r2SCAN gives a neutral Sc-on-Y antisite in YSc4Ir5 (P4/mmm) (40-atom cell, from the pure elements) a formation energy of -0.49 eV.
r2SCAN gives Ge-site Si in Ge2 Ni9 Sc1 (P4/mmm, No. 123) (1 in 8) a substitution energy of -0.74 eV.
PBEsol gives the (10-10) surface of La2Ir (P-3m1) (7.3 Å film) a work function of 2.53 eV.
vdW-DF3-opt1 gives Ba3 Hf1 P6 Zr2 (C2/m, No. 12) a formation energy of -1.22 eV/atom.
r2SCAN predicts that Hf3 Pd2 Zr1(110) (P4mm, No. 99) (6.9 Å film) has a calculated band gap of 0.00 eV.
r²SCAN+rVV10 gives Hf6 Mn1 Zn5 (Immm, No. 71) a volume of 17.1 Å³/atom.
PBEsol predicts that Fe2 Nb1 P2 Zr1 (Pmn2_1, No. 31) has a density of states within about 0.4 eV of the Fermi level of 0.646 states/eV per atom.
vdW-DF2 gives a neutral Al-on-Ti antisite (6-fold site) in Al2 C3 Hf2 Ti3 (R-3m, No. 166) (40-atom cell) a density of states within about 0.4 eV of the Fermi level of 0.334 states/eV per atom.